First-principles data

* amorphous mixed oxide of indium, gallium and zinc in the atomic proportions 4:2:3, O atom (bonded to 2 In and 1 Ga; 3.22 Å from the defect) at interstitial H (charge -1; as a hydroxyl; nearest metals Ga at 2.4 Å, Zn at 2.6 Å, Zn at 2.8 Å, In at 2.9 Å and Ga at 3.0 Å): r2SCAN meta-GGA (remark: not checked against measurements; a learned potential made the glass; metals trap two of the electrons, and in HSE06 such forms are almost never as stable as charge +1; without the cell's charged background, about 0.2 eV higher per unit of positive charge; with the core hole its sign may differ) O 1s BE shift (initial state only) vs. mean O BE of the defect-free film -0.40 eV, initial-state O 1s core-level binding energy shift relative to the same atom in the defect-free structure 0.22 eV
* amorphous InGaZnO4 with a low mass density of 4.75 g cm⁻³, O atom (neighbours Ga at 1.86 Å (which has 4 O), Ga at 1.88 Å (4 O), In at 2.16 Å (5 O)), pristine, quenched model 2: r2SCAN meta-GGA (remark: not checked against measurements; a learned potential made the glass) O 1s BE shift (initial state only) vs. mean O BE of the defect-free film 0.51 eV